Computed values

## PbCdTe2 (space group R3m)
PBE+D3 results
effective mass of electrons: 0.35 m₀

## Cd2Hg2MgSe8Zn3 (space group Cm, monoclinic)
PBE results
effective mass of electrons: 0.05 m₀

## HgMg3Zn2S4Se2 (space group Cm)
r2SCAN+D4 results
effective mass of electrons: 0.21 m₀

## Al2AsGaPSb (space group P1, triclinic)
r2SCAN results
remark: doubtful
effective mass of electrons: 0.36 m₀

## lithium bismuthate (space group R-3, rhombohedral)
AM05 results
effective mass of electrons: 0.36 m₀

## AlGaIn2O6 (space group R3, rhombohedral)
r2SCAN results
effective mass of electrons: 0.26 m₀

## GeMg2O6Si (space group R3, rhombohedral)
r2SCAN+rVV10 results
effective mass of electrons: 0.43 m₀

## diindium pentatelluride (space group I4/m, tetragonal)
r2SCAN results
effective mass of electrons: 0.30 m₀

## BrIn2P (space group Pmn2_1, orthorhombic)
r2SCAN results
effective mass of electrons: 0.38 m₀

## 3R-molybdenum(IV) sulfide (space group R3m, rhombohedral), 2D form, 2L
non-SCC DFTB+LJ (tight binding) results
effective mass of electrons: 0.60 m₀

## indium tribromide (space group C2/m, monoclinic), 2D form, 2L
PBE+D3(BJ) results
effective mass of electrons: 0.48 m₀

## LiNaS2 (space group P3m1, trigonal)
PBE results
effective mass of electrons: 0.48 m₀